With rev-vdW-DF2, we obtain for the band of the skeletal bend at C bonded to three C and Hf (mixed with the skeletal bend at CH bonded to two C and Hf; the lower in wavenumber of 2 such; 4 modes per cell) at the reacting site after the step N-H* + Hf(MeCp)2Me(OMe) → N-Hf(MeCp)2(OMe)* + CH4 on β-phase Si3N4 (0001) surface with areal densities of 6.0 NH2/nm² and 6.0 NH/nm² (simulation cell of 1.5 nm²) (remark: not checked against measurements; the product may have lower forms; less sure, as it couples to atoms that were held) an absolute IR intensity A per cell (E-field perpendicular to the surface) of 2.0 km/mol. With HSE06-D3(BJ)//r²SCAN+rVV10, we obtain for the reaction Ga(C2H5)3(g) → Ga(C2H5)2* + C2H5* (dissociative adsorption; Ga(C2H5)2 goes to the N atom and C2H5 to the In atom) at two top atoms that face each other across a trough (bare In and bare N) on unpassivated clean InN(10-10) surface (surface supercell of 1.61 nm²) (remark: r2SCAN+rVV10 missed its lab check on barriers) an activation barrier from the adsorbed state of 0.07 eV, a transition-state energy relative to the separated reactants of -2.32 eV and a reverse barrier height E_b,rev of 0.30 eV.